Calculated properties

Crystal & Case & Theory & Remark & Result \\
\hline
amorphous In-Zn-O with In:Zn = 2:1 & In atom (bonded to 6 O; 3.64 Å from the defect) at an O vacancy (charge +2; the missing O was bonded to 3 In; nearest metals In at 1.9 Å, In at 2.2 Å, In at 2.5 Å, In at 3.0 Å and In at 3.2 Å) & r2SCAN meta-GGA & such values missed their lab check, which had only other elements; a learned potential made the glass & quadrupole coupling C_Q of ¹¹⁵In 137 MHz; field-gradient asymmetry η 0.73 \\
amorphous form of In$_{2}$O$_{3}$ & In atom (bonded to 6 O; 3.37 Å from the defect) at an O vacancy (charge +2; the missing O was bonded to 3 In; nearest metals In at 2.0 Å, In at 2.1 Å, In at 2.2 Å, In at 3.4 Å and In at 3.6 Å) & LAK on r2SCAN geometries & such values missed their lab check, which had only other elements; a learned potential made the glass & quadrupole coupling C_Q of ¹¹⁵In -232 MHz \\